According to r2SCAN+SOC, Ga2NSb (Pmc21) (+2.4% uniaxial deformation along [100], cell otherwise fixed) has a calculated electronic band gap of 0.00 eV.
At the OFR2 level, delafossite silver aluminate (R-3m) (+1.6% biaxial strain parallel to (0001)) shows a strain energy per atom of 5.991 meV atom⁻¹ and a direction-averaged in-plane stress σ_ip (positive for tension) of 5.502 GPa.
According to optPBE-vdW, CuIn5 (P-3m1) has a volume per atom of 25.5 Å³ per atom.
At the HISS+SOC level, In2TaTi3 (P4/mmm) (P = 10 GPa) shows a volume per atom of 17.1 Å³ per atom.
According to HSE12s, Si3C (P-3m1) (uniaxially strained by +1% along [11-20]) has a calculated electronic band gap of 0.00 eV.
At the rev-vdW-DF2 level, Ir4ScSr (F-43m) shows a N(E) within ~0.2 eV of E_F of 0.911 states/eV per atom.
At the MEAM (force field) level, Fe3MnCo4 (Im-3m) shows a volume per atom of 11.6 Å³ per atom.
At the MACE-MPA-0 (machine-learned potential) level, AuSc2O2 (I4/mmm) (remark: doubtful: it relaxed to a cell whose proportions differ from the given one's by over 8%; without LO-TO splitting) shows an ω_max(Γ) of 497 1/cm.
According to DFT-r2SCAN, B19 PtV (+4.5% uniaxial deformation along [001], cell otherwise fixed) has a N(E) within ~0.2 eV of E_F of 1.057 states/eV per atom, a ⟨v_F⟩ of 3.100 10⁵ m/s, a strain energy per atom of 32.89 meV atom⁻¹ and a uniaxial stress σ (positive in tension) of 15.55 GPa.
According to HISS, Cu3O (P-31m) has a wavenumber of the lowest-lying optical phonon at the Brillouin zone centre (negative if imaginary) of 108.2 1/cm.
According to DFT-HSE06, NbSrNO2 (I4cm) (uniaxially strained by +0.5% along [110]) has a calculated electronic band gap of 2.74 eV. As measured, unstrained NbSrNO2 (phase not stated) has a band gap of 1.8 eV.
According to DFT-PBEsol, NaBe4As3 (R-3m) has a wavenumber of the lowest-lying optical phonon at the Brillouin zone centre (negative if imaginary) of 59.95 1/cm, an average lattice thermal conductivity at 300 K of 6.443 W/m-K, a phonon thermal conductivity κ_ph in the plane normal to c at 300 K of 8.576 W/m-K, a κ_L,c(300 K) of 2.176 W/m-K and an average κ_L at 300 K (isotopically pure) of 6.443 W/m-K.